Computed values

Calculations on NbTaC2 (R-3m) with GGA-PBEsol yield an enthalpy of formation of -0.66 eV per atom.
With MACE-MPA-0 (machine-learned potential), we obtain for rhombohedral RbBiO2 (R-3m) an enthalpy of formation of -1.41 eV per atom.
With PBE+rVV10L, we obtain for trigonal In4Te2SeS (P3m1) (remark: doubtful: it includes the strain energy of another functional's geometry) an enthalpy of formation of -0.37 eV per atom.
With GGA-PBEsol, we obtain for tetragonal SrMg2Pb (P4/mmm) an enthalpy of formation of -0.12 eV per atom.
With PET-OMat-S (machine-learned potential), we obtain for tetragonal Co2SSe (P4mm) (remark: doubtful: it includes the strain energy of another functional's geometry) an enthalpy of formation of -0.35 eV per atom.
With MS2, we obtain for orthorhombic W2Ti2Si3Ge (Pmm2) an enthalpy of formation of -0.20 eV per atom.
With MACE-MPA-0 (machine-learned potential), we obtain for hexagonal TiMoN2 (P-6m2) an enthalpy of formation of -0.92 eV per atom.
With RPBE, we obtain for monoclinic Bi2RuFeO6 (Cm) (remark: doubtful: it includes the strain energy of another functional's geometry) an enthalpy of formation of -0.86 eV per atom.